| formula | space group | theory | elastic constant C11 [GPa] | elastic constant C12 [GPa] | elastic constant C13 [GPa] | elastic constant C22 [GPa] | elastic constant C23 [GPa] | elastic constant C33 [GPa] |
|---|---|---|---|---|---|---|---|---|
| Er2CoGe2 | C2/m | r²SCAN | 175 | 56.5 | 38.9 | 191 | 75.4 | 173 |